Computed values

antimonselite (Sb₂Se₃), ultrathin sheet, 1-layer
functional: HSE06@PBE
theoretical band gap: 1.28 eV
experimental value: bulk Sb2Se3 (orthorhombic, Pnma): band gap 1.2 eV